Ru(0001)-p(2×2)-O (θ = 1/4, hcp sites), surface Ru atom (bonded to 9 Ru, and to O of the adsorbate; 1.1 Å below the adsorbate-free surface's top heavy atom; one of 2 alike) beside intact adsorbed Hf(OtBu)4, coverage 0.57 per nm²
functional: RPBE ΔSCF on r2SCAN+rVV10 geometries
remark: its lab check passed, but had no case like this; a bond of the surface opens
Ru 3d5/2 binding energy (referenced to the Fermi level, calibrated to one measured line): 279.66 eV
Ru 3d5/2 CLS relative to the substrate component: -0.34 eV

pristine Mo(110), Ru atom (bonded to 5 C, and to 4 Mo of the surface) of intact adsorbed (benzene)(1,3-cyclohexadiene)ruthenium, coverage 0.89 per nm²
functional: PBEsol ΔSCF on r2SCAN+rVV10 geometries
remark: its lab check passed, but had no case like this; partly dissociated, with a bond stretched by over 18%; its calibration, in a metal, may not carry over; less sure for a transition metal in a compound
Ru 3d5/2 binding energy (referenced to the Fermi level, calibrated to one measured line): 279.61 eV

bare (110) face of InP, Ru atom (in O3Ru; bonded to 3 O, and to In of the surface) of reacted RuO4 (split into O3Ru (on In and P) and O (on In and P)), coverage 0.68 per nm²
functional: PBEsol ΔSCF on r2SCAN+rVV10 geometries
remark: its lab check passed, but had no case like this; its calibration, in a metal, may not carry over; other products may be lower; less sure, as electrons probably drifted into a level that the hole pulls down; less sure for a transition metal in a compound
Ru 3d5/2 core-level binding energy (CLBE, from the surface's pre-adsorption vacuum level, aligned to one measured peak): 285.77 eV

bare (110) face of RuAl, surface Ru atom (bonded to H, 6 Al and 4 Ru; level with the adsorbate-free surface's top heavy atom) beside intact adsorbed dicobalt hexacarbonyl tert-butylacetylene, coverage 1.00 per nm²
functional: PBEsol ΔSCF on r2SCAN+rVV10 geometries
remark: its lab check passed, but had no case like this; partly dissociated, with a bond stretched by over 18%; its calibration, in a metal, may not carry over; at best metastable, as a reacted form is lower
Ru 3d5/2 binding energy (referenced to the Fermi level, calibrated to one measured line): 278.60 eV

chlorine-passivated Si$_{0.5}$Ge$_{0.5}$(100)-2×1 surface (one Cl on each dimer atom), Ru atom (bonded to 4 O) of intact adsorbed RuO4, coverage 0.82 per nm²
functional: HSE06 ΔSCF on r2SCAN+rVV10 geometries
remark: its lab check passed, but had no case like this; one random arrangement of the alloy; its calibration, in a metal, may not carry over; at best metastable, as a reacted form is lower; a bond of the surface opens; less sure, as electrons probably drifted into a level that the hole pulls down; functionals disagree widely; less sure for a transition metal in a compound
Ru 3d5/2 core-level binding energy (CLBE, from the surface's pre-adsorption vacuum level, aligned to one measured peak): 290.31 eV